crystal; space group; case; observed; theory; result
In2GaP2Sb; No. 44; in the In2GaAs2Sb lattice; -; DFT-PBEsol; lowest optical phonon at the zone centre (negative if imaginary) 62.91 cm⁻¹
Cu2O (dicopper oxide); No. 224; -; -; PET-MAD-S 1.6 (machine-learned potential); lowest optical phonon at the zone centre (negative if imaginary) 64.51 cm⁻¹
TaRuCoAl; No. 99; pressure: 2 GPa; -; DFT-PBEsol; lowest optical phonon at the zone centre (negative if imaginary) 145.3 cm⁻¹
Ge5Si3; P3m1; +1.5% biaxial strain in the (0001) plane; -; GFN1-xTB (tight binding); lowest optical phonon at the zone centre (negative if imaginary) 48.16 cm⁻¹
MgZnO2; Pmn21; +1.6% biaxial strain in the (001) plane; -; DFT-PBE; "lowest optical phonon at the zone centre (negative if imaginary) 115.1 cm⁻¹; mean electronic relative permittivity 3.749; long-wavelength refractive index (mean over directions) 1.936"
RuNiSi2; P4/mmm; at 1.5 GPa; -; PET-OMat-S (machine-learned potential); lowest optical phonon at the zone centre (negative if imaginary) 111.1 cm⁻¹
rhombohedral potassium metaniobate; -; -; KNbO3 (Amm2): electronic permittivity 4.69, refractive index 2.2 (single crystal, at 633 nm), size of the birefringence 0.1478 (single crystal); DFT (r2SCAN); "lowest optical phonon at the zone centre (negative if imaginary) 185.5 cm⁻¹; mean electronic relative permittivity 4.873; long-wavelength refractive index (mean over directions) 2.208; birefringence (extraordinary less ordinary index) -0.098"
PdNiSi; No. 216; -; -; MACE-MPA-0 (machine-learned potential); lowest optical phonon at the zone centre (negative if imaginary) 169.0 cm⁻¹
Hg2SSe; P3m1; -1.5% biaxial strain in the (0001) plane; -; PET-OMat-S (machine-learned potential); lowest optical phonon at the zone centre (negative if imaginary) 23.91 cm⁻¹
Li3In; Fm-3m; -; -; PBE+D3(BJ); lowest optical phonon at the zone centre (negative if imaginary) 221.5 cm⁻¹
InGaTe2; No. 186; -; -; PET-OMAD-S+D3(BJ) (machine-learned potential); lowest optical phonon at the zone centre (negative if imaginary) 22.42 cm⁻¹
Al3PAs2; I-4m2; -; -; PET-OMat-S (machine-learned potential); lowest optical phonon at the zone centre (negative if imaginary) 90.00 cm⁻¹
In2Al5Sb7; I-4m2; -; -; SevenNet-l3i5 (machine-learned potential); lowest optical phonon at the zone centre (negative if imaginary) 26.62 cm⁻¹
PdP2 (palladium diphosphide); No. 15; -; -; DFT-PBEsol; lowest optical phonon at the zone centre (negative if imaginary) 117.9 cm⁻¹
alpha-titanium; -; (0001)-plane biaxial strain: +0.5%; -; GFN1-xTB (tight binding); lowest optical phonon at the zone centre (negative if imaginary) 153.0 cm⁻¹
AsBiO4; No. 63; -; -; CHGNet 0.3.0 (machine-learned potential); lowest optical phonon at the zone centre (negative if imaginary) -102.0 cm⁻¹